DFT results

Task: estimate the r²SCAN result for a Cd dopant on a Si site in β-Si3N4 (P63/m) (μ_tot(q = -1) = 1 μB, μ_tot(q = -2) = 0 μB) (remark: from an extrapolated curve; such values missed their lab check).
Answer: Franck–Condon relaxation energy in charge state -1 after a vertical transition from charge state -2 0.47 eV and Huang–Rhys factor on the q = -1 potential energy surface, starting from the q = -2 structure 6.9

Task: estimate the B2GP-PLYP-D3(BJ)//ωB97X-D3(BJ) result for the gas-phase dissociation Rh(EtCp)(CO)2 → Rh(EtCp)(CO) + CO (remark: not checked against measurements; a ground state's spin is unsure).
Answer: bond dissociation energy (BDE) at 0 K 2.48 eV

Q: What does r²SCAN+rVV10 on rescaled rev-vdW-DF2 geometries give for one copper atom incorporated substitutionally on the silicon sublattice of tetragonal MoSi2 at 2.3 Å below the Mo/Si-terminated (110) surface (remark: the same calculation in rev-vdW-DF2 missed its lab check on pure metals; reference state: run without spin, though it may be magnetic)?
A: The ΔE_seg (this site minus the equivalent site at 4.5 Å depth) is -0.02 eV.

Task: estimate the ωB97M-V/SMD//B3LYP-D4 result for Si-Si bond scission (Si cluster model: Si(SiH3)F2-SiH3, etchant: aqueous HO2⁻, O-O bond unbroken) (3 additional explicit H₂O, etchant at 1 mol L⁻¹, associative reaction path) (remark: this method missed its lab check; the change with temperature is unreliable; rough, as its top isn't a saddle).
Answer: Gibbs free energy barrier at 80 °C (largest rise from the reactants or any preceding minimum, including off-path minima) 68.0 kJ/mol and lg(k/s⁻¹) per bond from Eyring theory at 80 °C and c(etchant) = 1 mol/L 2.8

Task: estimate the rev-vdW-DF2 result for SiF2CH3* → SiFCH3* + F* on the Si-terminated TaSi2(10-12) surface (remark: not checked against measurements).
Answer: reaction energy relative to isolated adsorbed species, without coadsorbate interactions 0.29 eV

Q: What does ωB97M(2)//PBE0-D3(BJ) give for the gas-phase reaction SiH3(OH) → SiH2 + H2O (remark: not checked against measurements)?
A: The enthalpy of activation at 298 K (one step) is 334.7 kJ/mol.

Q: What does r²SCAN+rVV10 give for H2 adsorbate on TiN(111) capped with a saturated NH layer in place of the next N layer (molecular adsorption, coverage 1.08 nm⁻²) (remark: an idealized termination)?
A: The Bader net charge on the adsorbed molecule or its fragments is -0.01 e and the work function change upon adsorption is 0.01 eV.

Q: What does rev-vdW-DF2//r²SCAN+rVV10 give for the reaction Hf(NEtMe)4 → Hf(NEtMe)3* + NEtMe* (Hf(NEtMe)4 = tetrakis(ethylmethylamido)hafnium) at a full inhibitor layer of pyridine (bound by pyridine → pyridine*; 2.5 per nm²) on bare Ru(0001) (1.57 nm² cell) (remark: not checked against measurements; the inhibitors move aside, over an unknown barrier)?
A: The reaction energy with the products still adsorbed, referenced to the separated reactants is -0.56 eV.

Q: What does harmonic transition-state theory on rev-vdW-DF2 give for the reaction MoH2Cp2* → MoH2(Cp)* + (Cp)* on Mo(110) precovered with 11.4 H per nm² (A = 1.75 nm²) (remark: this method missed its lab check on clean surfaces' barriers; may be too fast, as any rise to the separated fragments isn't counted)?
A: The log10 γ (reaction probability per gas-phase collision with the surface, no blocking by the layer, 300 °C) is 0.0.

Q: What does DD-PBE0 give for a-In2O3 with interstitial O (site mean) (remark: a learned potential made the glass; not checked against measurements, and a related check on crystals missed)?
A: The (0/-2) defect level below the bottom of the conduction band is 0.75 eV and the (0/-2) defect level above the top of the valence band is 1.85 eV.

Task: estimate the rev-vdW-DF2 result for the band of the umbrella of SiH3 bonded to Si (one mode per cell) at the reacting site after the step SiH4(g) → SiH3* + H* (at two neighbouring top atoms (bare Si and bare Si)) on otherwise H-covered Si(111) (1.2 nm² cell) (remark: not checked against measurements; the product may have lower forms).
Answer: IR intensity per cell with the field normal to the surface 110 km/mol

Task: estimate the B2GP-PLYP-D3(BJ)//ωB97X-D3(BJ) result for the gas-phase dissociative electron attachment e⁻ + BMe2(OSiMe3) → BMe2⁻ + OSiMe3 (remark: not checked against measurements).
Answer: Eth (thermochemical, 0 K) 6.49 eV

Q: What does HSE06 (partly with r²SCAN force constants) + T-matrix and Boltzmann transport give for a Ge dopant on a C site in 4H-SiC (4H structure, defect on C_h with net charge +2 and 2 unpaired electrons, carrier scattering not included, 1e20 defects per cm³, mean over crystal directions) (remark: the same calculation in r2SCAN missed its lab check on dopants that give free carriers; the defect's scattering is probably a little low; leaves out scattering by the defect's spin or reorientation; rough, as its electronic state depends on the k-points; the force constants are rough)?
A: The reduction in lattice thermal conductivity at 300 K is 84 % and the 300 K thermal resistivity rise due to defects is 11 m K/kW.

Q: What does B2GP-PLYP-D3(BJ)//ωB97X-D3(BJ) give for the gas-phase dissociative electron attachment e⁻ + SnCpCl3 → SnCpCl2 + Cl⁻ (remark: not checked against measurements)?
A: The Eth (thermochemical, 0 K) is 0.08 eV.

Q: What does scalar-relativistic ωB97M-V give for an isolated Na⁰–Na⁰ atom pair (lowest electronic state found, relative to the separated-atom limit) (remark: not checked against measurements)?
A: The interatomic potential at 0.1 Å is 9156.3 eV, the interatomic potential at 0.125 Å is 6430.8 eV, the interatomic potential at 0.15 Å is 4757.5 eV, the interatomic potential at 0.2 Å is 2874.5 eV, the interatomic potential at 0.25 Å is 1856.1 eV and the interatomic potential at 0.3 Å is 1235.3 eV.

Task: estimate the LAK on r²SCAN geometries result for a Zn atom (neighbours O at 1.94, 1.97, 2.01 and 2.02 Å; nearest metal Ga at 3.17 Å; 5.7 Å from the defect) at an O vacancy holding one H (charge 0; as H on metal; the missing O was bonded to 1 In, 1 Ga and 2 Zn; nearest metals Ga at 1.6 Å, Zn at 1.9 Å, In at 2.6 Å, Zn at 2.6 Å and Zn at 3.6 Å) in amorphous multicomponent oxide with In, Ga and Zn cations in a mole ratio of 1:3:2 (remark: a learned potential made the glass; it may ionize in a larger cell; this form is never the stable one in HSE06).
Answer: s-projected atomic spin population (PAW sphere) 0.003 electrons, on-site p spin magnetisation within the PAW radius 0.002 electrons and on-site d spin population (PAW sphere) 0.002 electrons

Q: What does ωB97M-V//r²SCAN+rVV10 give for the reaction Al(py)* + 3 F* → AlF3(py)(g) (py = pyridine) at the added Al atom (originally bonded to 5 F) on AlF3/α-AlF3(01-12) with one AlF3 unit added (cell area 1.92 nm²) (remark: not checked against measurements; a state may be metastable)?
A: The ΔE_des of the etch product is 2.79 eV.

Q: What does r²SCAN+rVV10 give for a t-ZrO2 (100) slab in vacuum (P42/nmc, 8 cation layers) (Miller indices referred to a 3.6 × 3.6 × 5.2 Å cell, under +1.5% biaxial strain, clean surfaces) (remark: not checked against measurements; it may have no barrier to the lower form; only metastable)?
A: The average Bader charge on the cations of cation plane 1, counting inwards from the surface (mean of the two sides) is 2.60 e, the average Bader charge on the cations of cation plane 2, counting inwards from the surface (mean of the two sides) is 2.66 e, the average Bader charge on the cations of cation plane 3, counting inwards from the surface (mean of the two sides) is 2.69 e and the average Bader charge on the cations of cation plane 4, counting inwards from the surface (mean of the two sides) is 2.68 e.

Task: estimate the r²SCAN on HSE06 geometries result for P on O's site in MgO (Fm-3m) (charge +1, spin 1, about D3d symmetry, nucleus: Mg with 5 O at 1.93 to 2.15 Å and 1 P at 2.35 Å, 2.35 Å from the atom with the most spin, mean of 6 alike).
Answer: magnesium-25 quadrupole coupling constant eQV_zz/h -8.11 MHz and ∫(ρ↑ − ρ↓) dV over the atom's Voronoi cell 0.037 electrons

Q: What does harmonic transition-state theory on rev-vdW-DF2 give for the reaction CH2CO* → CH2C* + O* on Rh(211) (remark: this method missed its lab check on barriers)?
A: The decadic logarithm of the forward rate coefficient in s⁻¹ at 200 °C is 7.0, the decadic logarithm of the forward rate coefficient in s⁻¹ at 300 °C is 8.0, the decadic logarithm of the forward rate coefficient in s⁻¹ at 400 °C is 8.8, the log10 of the reverse rate constant in s⁻¹ at 300 °C, per site at unit coverages is 4.9 and the log10 of the reactive uptake coefficient per gas-surface collision at T = 300 °C is 0.0.

Q: What does a collision-limit estimate on r²SCAN-D4//PBE0-D3(BJ) give for the gas-phase reaction Si(vinyl)4 → Si(vinyl)3 + vinyl (remark: not checked against measurements)?
A: The log10 k∞ (s⁻¹), upper bound, 200 °C is -19.3, the log10 k∞ (s⁻¹), upper bound, 300 °C is -12.5 and the log10 k∞ (s⁻¹), upper bound, 400 °C is -7.7.

Task: estimate the r²SCAN-D4//PBE0-D3(BJ) result for the gas-phase reaction PBr3 + NH3 → PBr2(NH2) + HBr (remark: not checked against measurements).
Answer: ΔH_rxn at 298 K 8.8 kJ/mol

Task: estimate the transition-state theory on CCSD(T)//PBE0-D3(BJ) result for the gas-phase reaction In(NHMe)3 → InH(NHMe)2 + HN=CH2 (remark: not checked against measurements).
Answer: log10 k∞ (s⁻¹) at 200 °C -5.8, log10 k∞ (s⁻¹) at 300 °C -2.5 and log10 k∞ (s⁻¹) at 400 °C -0.2

Task: estimate the r²SCAN+rVV10 result for magnesium-doped Hf0.5Zr0.5O2 in the polar Pca2_1 phase, Mg on 6.25% of cation sites with compensating V_O on 3.12% of O sites ((001) film, equibiaxial strain -2%, one SQS realization, cell contents Hf15Zr15Mg2O62) (remark: not checked against measurements).
Answer: cell length a 5.116 Å, b-axis length 4.944 Å and unit-cell parameter c 5.142 Å